DD-r2SCAN run on rhombohedral lanthanum aluminum oxide, Mg-on-Al substitution, in its lowest form at each charge (remark: rough, as the host's stress is far from linear; not checked against measurements) finished: rate of change with pressure of E_T − E_V for the (0/-1) level = -3 meV/GPa, pressure coefficient of E_C − ε(0/-1) = -5 meV/GPa
HSE run on quartz (silicon dioxide) (P3221), complex formed by a F-on-O substitution and a F-on-O substitution, in its lowest form at each charge (remark: the pair may not be bound; energies and stresses disagree on it; its two charges lie on unlike sites or axes; not checked against measurements) finished: rate of change with pressure of E_T − E_V for the (0/-2) level = -66 meV/GPa, pressure coefficient of E_C − ε(0/-2) = 171 meV/GPa